Computed values

formula	symmetry	method	mean atomic volume [Å³ per atom]
SbNO	No. 9	DFT-HSE06	20.8